With r²SCAN, we obtain for Cs2KNaOAt2 [Immm] an enthalpy of formation of -1.5 eV per atom.